First-principles data

bare a-Al2O3, surface Al atom (bonded to 3 O, and to C of the adsorbate; level with the adsorbate-free surface's top heavy atom) beside intact adsorbed InMe3, surface coverage 0.90 nm⁻²; HSE06 ΔSCF on r²SCAN+rVV10 geometries (remark: its lab check passed, but had no case like this; one small patch, and a learned potential made the glass; partly dissociated, with a bond stretched by over 18%; its calibration, in a metal, may not carry over; at best metastable, as a reacted form is lower); Al 2p3/2 core-level binding energy (CLBE, from the surface's pre-adsorption vacuum level, aligned to one measured peak) 78.74 eV
H-capped, bilayer-stepped (0001) surface of the 4H polytype of SiC, band of the bend of CH bonded to three Si (mixed with the antisymmetric Si-C stretch of CH bonded to three Si; 4 modes per cell) at the reacting site before the step H* + H* → H2(g) (at two neighbouring atoms of a step's edge (C-H and C-H); with very narrow terraces), cell area 2.6 nm²; r²SCAN+rVV10; lowest harmonic frequency in the band 947 1/cm; ω_harm (highest mode of the band) 983 1/cm; harmonic frequency ω seen with the IR field perpendicular to the surface plane 983 1/cm; harmonic wavenumber ν̃ probed by an in-plane electric field 955 1/cm
amorphous In-Ga-Zn-O (In:Ga:Zn = 10:1:1), In atom (bonded to 5 O; 3.86 Å from the defect) at interstitial H (charge -1; as a hydroxyl; nearest metals In at 2.7 Å, In at 2.8 Å, In at 2.8 Å, In at 3.0 Å and In at 3.0 Å); HSE06 on r²SCAN geometries (remark: such values missed their lab check, which had only other elements; a learned potential made the glass; metals trap two of the electrons, and in HSE06 such forms are almost never as stable as charge +1; includes a lasting rearrangement of the glass); C_Q(¹¹⁵In) 242 MHz
bare TiN(100), surface Ti atom (bonded to 5 N, and to F of the adsorbate; 0.1 Å below the adsorbate-free surface's top heavy atom; one of 4 alike) beside intact adsorbed TaF5, coverage 0.86 per nm²; RPBE ΔSCF on r²SCAN+rVV10 geometries (remark: its lab check passed, but had no case like this); Ti 2p3/2 CLS relative to the substrate component 0.09 eV
amorphous indium gallium oxide with an atomic In:Ga ratio of 1:5, Ga atom (bonded to 4 O; 3.94 Å from the defect) at interstitial H (charge +1; as a hydroxyl; nearest metals Ga at 2.3 Å, In at 2.6 Å, Ga at 2.7 Å, In at 2.9 Å and In at 2.9 Å); r²SCAN (remark: not checked against measurements; a learned potential made the glass; without the cell's charged background, about 0.2 eV higher per unit of positive charge; with the core hole its sign may differ); initial-state Ga 1s core-level shift (CLS) from the mean Ga binding energy in the defect-free film 0.18 eV; change in the atom's initial-state Ga 1s binding energy on introducing the defect 0.12 eV
alpha-GaN, Fe_{Ga}-Be_{i} pair, charge +1, spin 2, about Cs symmetry, nucleus: Fe with 4 N at 1.93 to 2.19 Å and 1 Be at 2.24 Å, part of the defect and with the most spin; r²SCAN on HSE06 geometries; net spin within the atom's Voronoi cell 3.483 electrons
LaCl3 (10-10) surface, reaction La(OH)3* → La vacancy + La(OH)3(g) at a top La atom (originally bonded to 8 Cl), 1.96 nm² surface cell; r²SCAN+rVV10 (remark: not checked against measurements); desorption energy (E_des) of the etch product 5.75 eV
rock-salt MgO with 4 Al for Mg and 2 Mg vacancies in 16 formula units, lowest arrangement found, stress-free, space group C2/m, pseudocubic axes a ≤ b ≤ c; PBEsol on r²SCAN+rVV10 geometries (remark: this method missed its lab check); optical dielectric constant ε_opt (E ∥ a) 3.13; high-frequency relative permittivity ε_∞ in the b direction 3.09; ε_∞ along c 3.10
substitutional H at a lattice site 4.0 Å below the ferromagnetic Ni(111) surface, H sitting off-center within the vacancy, E_f of the vacancy included; BEEF-vdW on rescaled rev-vdW-DF2 geometries (remark: the same calculation in rev-vdW-DF2 missed its lab check on pure metals); substitutional energy of H in place of Ni (H from ½ H2 gas, Ni to FM bulk Ni) 1.53 eV
gas-phase dissociative ionization e⁻ + YCp2Br → YCpBr⁺ + Cp + 2 e⁻; B2GP-PLYP-D3(BJ)//ωB97X-D3(BJ) (remark: not checked against measurements); thermodynamic energy threshold E_thr at 0 K 10.30 eV
hydroxylated ZrO2(-111) of the monoclinic phase, with 4.5 bridging OH groups per nm², reaction O-H* + Ta(NMe2)5 → O-Ta(NMe2)4* + HNMe2 (first ligand exchange), 1.33 nm² supercell; transition-state theory on r²SCAN+rVV10 (remark: this method missed its lab check on barriers); log10(k_f/s⁻¹) at 100 °C starting from the adsorbed pre-reaction complex 10.6; log10(k_f/s⁻¹) at 200 °C starting from the adsorbed pre-reaction complex 11.0; log10(k_f/s⁻¹) at 300 °C starting from the adsorbed pre-reaction complex 11.3; log10(k_f/s⁻¹) at 400 °C starting from the adsorbed pre-reaction complex 11.5
Ir(111) with a quarter monolayer of O adsorbed at fcc hollows in a (2×2) pattern, surface Ir atom (bonded to 9 Ir, and to F of the adsorbate; 1.2 Å below the adsorbate-free surface's top heavy atom; one of 2 alike) beside intact adsorbed TaF5, surface coverage 0.98 nm⁻²; PBEsol ΔSCF on r²SCAN+rVV10 geometries (remark: its lab check passed, but had no case like this; a bond of the surface opens); Ir 4f7/2 core-level binding energy (CLBE, Fermi-level reference, aligned to one measured peak) 60.56 eV; Ir 4f7/2 CLS relative to the substrate component -0.24 eV